Formula & Symmetry & System & Theory & Result \\
\hline
1T-VTe2 & P-3m1 & - & DFT-r2SCAN & total magnetic moment per atom 0.43 μ_B/atom \\
rhombohedral Co$_9$VTiHf & R3m, #160 & - & DFT-PBE & volume 11.9 Å³ per atom \\
monoclinic Hf$_3$Si$_3$N$_8$ & C2, #5 & - & DFT-PBE & conduction-band effective mass 0.70 m_e \\
tetragonal TiZrHf$_2$O$_8$ & P-42m, #111 & ε$_{biax}$ = -1.5% in the (001) plane, all other strains zero & DFT-HSE06 & computed band gap E$_g$ 5.22 eV \\